Q: What does r2SCAN+rVV10 give for a lone phosphorus adatom on monolayer MoTe2?
A: The minimum adatom–Te distance at the TS of the lowest-barrier hop is 2.51 Å, the height above the topmost atom of the clean surface at the saddle point of the lowest-barrier hop is 1.88 Å, the Bader charge in the transition state (TS) of the easiest hop is -0.26 e and the unsigned Hirshfeld spin moment of the adatom in the transition state for the easiest hop is 0.27 μ_B.

Q: What does r2SCAN+rVV10 give for the reaction AsH3(g) → AsH2* + H* (dissociative adsorption; AsH2 goes to the Ga atom and H to the As atom) at two bonded surface atoms (bare Ga and bare As) on bare GaAs(111)A-(2×2) (slab model with a 1.66 nm² lateral cell) (remark: not checked against measurements)?
A: The E_ads of the unreacted molecule (negative = bound) is -0.42 eV and the ΔE_rxn from the separated reactants to the product is -0.51 eV.

Task: estimate the r2SCAN+rVV10 result for Li/P co-substituted AlN in the layered hexagonal phase, kept flat, with cation-site fractions of 4.17% and 4.17%, respectively (zero stress, one Al44Li2P2N48 special quasirandom structure (SQS)).
Answer: ECN of Al 4.6, average length of bonds to Al 1.938 Å, ECN of Li 4.7, average length of bonds to Li 2.045 Å, ECN of P 4.3 and average length of bonds to P 1.747 Å

Task: estimate the DFT-r2SCAN result for a recoiling N atom in BN (hexagonal BN structure, bonded to 3 B, 192-atom cell at 0 K, at r2SCAN+rVV10's lattice, kicked along [1 -0.27 -0.73 -0.74], 64° from pointing at a bonded neighbour, on a line that passes 0.7 Å from the B atom 4.0 Å ahead, one trajectory after a recoil of 29.7 eV) (remark: not checked against measurements).
Answer: maximum potential energy along the trajectory relative to the perfect crystal 22.62 eV

Q: What does B3LYP-D4/C-PCM give for the intermediate in the aqueous cleavage of the Ge-Ge bond of GeH2(GeH3)-GeH3 (a cluster model of germanium) by HF2⁻ (no further explicit waters, etchant at 1 mol/L, direct path with no adduct; at this point: with the bond broken and a new group on the center)?
A: The Ge-Ge bond distance (bond to the leaving group) is 3.825 Å, the Ge–F distance to the incoming group is 1.843 Å and the angle between the newly formed bond and the leaving-group bond is 168 deg.

Q: What does HISS give for O interstitial near the amorphous HfO2/amorphous In2O3 interface (1.1 Å into the amorphous In2O3 from interface 2, bonded to 2 In + 1 O at charge +2, bonded to 1 Hf + 3 In at charge -2, Fermi level at the VBM of amorphous In2O3, against O2 molecules) (remark: one site in one model; its depth differs with its charge; not checked against measurements)?
A: The defect formation energy in charge state +1 is -0.54 eV.

Task: estimate the binary-encounter-Bethe (BEB) theory on G0W0 levels//ωB97X-D3(BJ) result for gaseous AsO2H (name: hydridodioxoarsenic) (remark: this method missed its lab check).
Answer: maximum total ionisation cross section by electron impact 6.75 Å²

Task: estimate the HSE06 on r2SCAN+rVV10 geometries result for Sc-doped polar orthorhombic ZrO2 (Pca2₁) with Sc on 12.5% of cation sites and charge-compensating vacancies on 3.12% of O sites ((111) epitaxial film, biaxial strain of 0%, alloy modelled by one Zr28Sc4O62 SQS, spatially uniform switching where the spacer layers turn polar and the polar layers turn into spacers) (remark: not checked against measurements; the polar phase is strongly distorted).
Answer: activation barrier for ferroelectric switching 27.7 meV per formula unit

Task: estimate the LAK on r2SCAN geometries result for an O atom (neighbours Ga at 1.86 Å (which has 3 O), Ga at 1.89 Å (4 O), Zn at 1.99 Å (4 O); H at 2.16 Å; 2.16 Å from the defect) at an O vacancy with one H 3.9 Å away (charge -1; as H on metal; the missing O was bonded to 3 Ga; the metals nearest to the vacant site are Ga at 1.3 Å, Ga at 1.5 Å, Zn at 1.8 Å, Zn at 3.2 Å and Zn at 3.3 Å) in amorphous Ga-Zn oxide (Ga:Zn = 1:1) (remark: such values missed their lab check; a learned potential made the glass; metals trap two of the electrons).
Answer: NQCC C_Q for ¹⁷O 6.13 MHz and asymmetry parameter η of the electric field gradient tensor 0.10

Task: estimate the HSE06 on r2SCAN geometries result for an O atom (bonded to 3 Ga at 1.86 to 1.91 Å) in amorphous InGaO_x (In/Ga = 1/5) (quenched, defect-free, sample ID 6) (remark: such values missed their lab check; a learned potential made the glass).
Answer: NQCC C_Q for ¹⁷O 7.38 MHz

Q: What does B3LYP-D4/C-PCM give for the third transition state in the aqueous cleavage of the Ga-O bond of Ga(OH)2(H2O)-OZn(OH)(H2O)2 (a cluster model of an oxide of In, Ga, Zn or Sn, such as IGZO or ITO) by oxalic acid (3 further explicit waters, etchant at 1 mol/L, a path on which the metal first binds the new group; at this point: Ga-O breaks and H transfer)?
A: The r(Ga–O_leaving) is 2.578 Å and the magnitude of the imaginary wavenumber is 124 cm^-1.

Q: What does HSE06 on r2SCAN geometries give for an O atom (bonded to 3 Ga; 3.02 Å from the defect) at an O vacancy (charge +2; the missing O was bonded to 1 In, 1 Ga and 2 Zn; nearest metals Ga at 1.9 Å, Zn at 2.3 Å, Zn at 2.3 Å, In at 2.8 Å and Zn at 3.4 Å) in In-Ga-Zn oxide (amorphous, 1:3:2 metal atomic ratio) (remark: such values missed their lab check; a learned potential made the glass)?
A: The NQCC C_Q for ¹⁷O is 6.41 MHz.